Calculated properties

pristine Mo(110), full inhibitor layer of thiophene (bound by thiophene → C4H4S*), 1.54 nm² periodic slab, molecular surface concentration 2.6 nm⁻²; r2SCAN+rVV10 (remark: this method missed its lab check on layers' densities and losses; a denser layer of further products may form); mean reaction energy per molecule: -4.40 eV; reaction energy of putting back the most weakly held molecule: -4.37 eV
hydroxylated monoclinic HfO2(-111), with 2.3 terminal OH and 2.3 bridging OH per nm², reaction O-H* + Hf(NEtMe)4 → O-Hf(NEtMe)3* + HNEtMe (first ligand exchange), 1.31 nm² cell; ωB97M-V//r2SCAN+rVV10 (remark: r2SCAN+rVV10 missed its lab check on barriers; a lower path may exist; includes a rearrangement after desorption); overall barrier (largest rise from any state to a later one, desorption included): 0.28 eV
α-quartz SiO2(0001) surface with 9.7 geminal OH groups per nm², etch step (*O)2SiF2 + PF3(g) → (*O)SiF3 + *OPF2 (PF3 breaking the Si-O back bond), cell area 1.44 nm²; r2SCAN+rVV10; length of the new Si-F bond in the product: 1.57 Å; length of the new O-P bond in the product: 1.60 Å
InGaZnO4 in a low-density amorphous state at 5.24 g/cm³, O atom (bonded to 1 In, 1 Ga and 2 Zn; to 2 In and 2 Zn without the defect; 2.28 Å from the defect) at an O vacancy holding one H (charge -1; as H on metal; the missing O was bonded to 2 Ga and 1 Zn; nearest metals Zn at 1.5 Å, Ga at 1.7 Å, Ga at 2.1 Å, In at 3.3 Å and In at 3.8 Å); r2SCAN (remark: such values missed their lab check; a learned potential made the glass; metals trap two of the electrons, and in HSE06 such forms are almost never as stable as charge +1; the sign means little, as η is near 1); quadrupole coupling C_Q of ¹⁷O: -2.60 MHz; field-gradient asymmetry η: 1
CH3C* → CH2C* + H* on the Si-terminated tetragonal MoSi2(112) surface; harmonic transition-state theory on rev-vdW-DF2 (remark: this method missed its lab check on barriers; the surface itself rearranges); log10 of the backward rate constant in s⁻¹ (300 °C, per site at unit coverages): 3.6
the reaction N2H4* → NH2NH* + H* on Ir(111) precovered with 7.8 NH per nm², 1.03 nm² cell; r2SCAN+rVV10//rev-vdW-DF2 (remark: the same calculation in rev-vdW-DF2 missed its lab check on clean surfaces' barriers; any barrier to entering the layer is left out); energy of the transition state relative to the gas-phase reactant: -0.10 eV
amorphous In-Ga-Zn oxide (In:Ga:Zn = 1:1:2), O atom (neighbours Zn at 1.94 Å (which has 4 O), Zn at 1.95 Å (4 O), In at 2.19 Å (6 O), In at 2.23 Å (6 O); 4.45 Å from the defect) at interstitial H (charge 0; as H on metal; nearest metals Zn at 1.7 Å, In at 1.8 Å, Zn at 2.7 Å, Ga at 3.3 Å and In at 3.4 Å); HSE06 on r2SCAN geometries (remark: a learned potential made the glass; the structure isn't a minimum in HSE06; this form is never the stable one in HSE06); net s spin on the atom (in its PAW sphere): 0.002 electrons; net p spin on the atom (in its PAW sphere): 0.098 electrons
the gas-phase dissociative ionization e⁻ + CH2(SiH3)2 → SiH3CHSiH3⁺ (rearranged) + H + 2 e⁻, parent molecule: 1,3-disilapropane; r2SCAN-D4//ωB97X-D3(BJ) (remark: not checked against measurements); thermochemical threshold energy at 0 K: 10.41 eV
Si dangling bond back-bonded to three O atoms near the interface of SiO2 on Si0.75Ge0.25(110) strained to Si, 4.3 Å into the amorphous SiO2 from interface 2, total charge 0, reaction: Si• + H2O → Si-OH + H; HSE06 (remark: one path at one site in one model; an end point may not be fully relaxed; not checked against measurements); energy of the initial state relative to the neutral dangling bond alone and H2O in the gas: 0.10 eV; energy of the transition state relative to the neutral dangling bond alone and H2O in the gas: 0.33 eV; energy of the final state relative to the neutral dangling bond alone and H2O in the gas: -0.50 eV
SiH2F⁺ + I dissociation pathway of isolated SiH2FI⁺; ωB97M-V//ωB97X-D3(BJ) (remark: not checked against measurements); dissociation energy at 0 K: 1.54 eV
alpha-Al2O3 (space group R-3c), P on Al's site, charge +1, spin 1/2, about C3 symmetry, nucleus: O with 3 Al at 1.81 to 1.94 Å, 2.23 Å from the atom with the most spin, mean of 3 alike; r2SCAN on HSE06 geometries (remark: this charge is never the stable one); quadrupole coupling eQVzz/h of ¹⁷O: 2.06 MHz; net spin on the atom (in its Voronoi cell): 0.104 electrons
c-BAs, Mg diffusing interstitially, path: the lowest for long-range travel, charge +2; r2SCAN (remark: not checked against measurements); lowest principal value of the saddle's elastic dipole less the ground state's orientation average (positive if it expands the crystal): -5.8 eV; middle principal value of the saddle's elastic dipole less the ground state's orientation average (positive if it expands the crystal): 8.3 eV; highest principal value of the saddle's elastic dipole less the ground state's orientation average (positive if it expands the crystal): 8.3 eV
Al(acac)(CH3)2(ads) on Co(0001), acac: acetylacetonate; optB88-vdW//rev-vdW-DF2 (remark: the same calculation in rev-vdW-DF2 missed its lab check on binding energies); harmonic free energy of adsorption at 10 Pa (200 °C): 0.25 eV; harmonic free energy of adsorption at 10 Pa (300 °C): 0.58 eV; harmonic free energy of adsorption at 10 Pa (400 °C): 0.91 eV
AlH(CH3)2Br adsorbed on the (110) facet of Al3Ta with Al as the terminating layer; rev-vdW-DF2; shortest bond from adsorbate Br to surface Al: 2.60 Å; shortest bond from adsorbate H to surface Al: 1.73 Å; Al-Br bond length within the adsorbate: 2.47 Å; Al-C bond length within the adsorbate: 1.96 Å; Al-H bond length within the adsorbate: 1.71 Å
bare Pt(111), surface Pt atom (bonded to 9 Pt, and to Mo of the adsorbate; level with the adsorbate-free surface's top heavy atom) beside the adsorbed product of the step MoO2Cl2 → MoOCl2* + O*, coverage 0.94 per nm²; RPBE ΔSCF on r2SCAN+rVV10 geometries (remark: its lab check passed, but had no case like this; the program warned about the relaxation's electronic state; the product may have lower forms); core-level Pt 4f7/2 binding energy (from the Fermi level, calibrated to one measured line): 70.82 eV; core-level Pt 4f7/2 binding-energy shift (relative to the substrate's own line): -0.24 eV
interstitial oxygen in amorphous indium zinc oxide (In:Zn = 2:1), Fermi level at the CBM, chemical potential set by ½O2, site forming a peroxide-type O–O dimer in the 0 charge state, one atom with bond lengths of 2.08 Å to Zn and 2.18 and 2.44 Å to In, the other 2.26 and 2.27 Å to In; HSE06 (remark: a learned potential made the glass; not checked against measurements, and a related check on crystals missed; one site in one model; includes a lasting rearrangement of the glass); formation energy (charge -2): -0.39 eV